GdOsH4 [C2221] / r²SCAN / cell volume per atom 9.2 Å3/atom
Cu2ZnSiSe4 [I-4] / HSE06 / cell volume per atom 21.5 Å3/atom
Sr2Ca [Pnma, orthorhombic] / HSE06 / cell volume per atom 51.6 Å3/atom
RhPS [Pmn21, orthorhombic] / r²SCAN / cell volume per atom 15.6 Å3/atom
Li5BeGeSi [P-6m2, hexagonal] / r²SCAN / cell volume per atom 15.1 Å3/atom
LuYRh2 [Fm-3m, cubic] / GGA-PBEsol / cell volume per atom 18.7 Å3/atom
Zr2HS3Cl3 [P1] / r²SCAN+rVV10 / cell volume per atom 23.9 Å3/atom
Na2BaSnS4 [I-42d] / r²SCAN / cell volume per atom 25.7 Å3/atom
La3Cu4P4O2 [I4/mmm, tetragonal] / r²SCAN / cell volume per atom 16.9 Å3/atom
WO2Cl2 [Pmn21, orthorhombic] / r²SCAN / cell volume per atom 21.6 Å3/atom
ZrICl [C2/m] / r²SCAN / cell volume per atom 28.5 Å3/atom
LiGaI4 [Pc, monoclinic] / r²SCAN+rVV10 / cell volume per atom 38.0 Å3/atom
Zr2VO5(PO4) [Aem2, orthorhombic] / GGA-PBEsol / cell volume per atom 13.9 Å3/atom
Na5H5B6O14 [P-1, triclinic] / r²SCAN / cell volume per atom 9.8 Å3/atom
Sr2AgPBr2 [P63/mmc, hexagonal] / r²SCAN / cell volume per atom 30.7 Å3/atom
LiP4 [C2/m, monoclinic] / r²SCAN / cell volume per atom 19.8 Å3/atom